First-principles data

Within DD-PBE0, F on O's site in amorphous InGaZnO4 (cooled at 270 K/ps) (at an O site originally bonded to Ga at 1.87 Å, Zn at 2.03 Å, Zn at 2.05 Å, In at 2.26 Å) (remark: a learned potential made the glass; not checked against measurements; one site in one model; includes a lasting rearrangement of the glass) is found to have a reaction energy for filling the oxygen vacancy with ½F$_2$ (charge state 0 → +1, Fermi level at the CBM, negative if favorable) of -4.06 eV and a reaction energy for filling the oxygen vacancy with ½F$_2$ (charge state +2 → +1, Fermi level at the CBM, negative if favorable) of -4.40 eV.